W5Mo [C2/m], (100) surface, 9.5 Å film | PET-OMAD-S (machine-learned potential) | specific surface energy 4.28 J/m2
AlRu$_3$NbTi (010) [Amm2, #38], 4.3 Å thick layer | vdW-DF-cx (remark: doubtful: it includes the strain energy of another functional's geometry) | specific surface energy 2.86 J/m2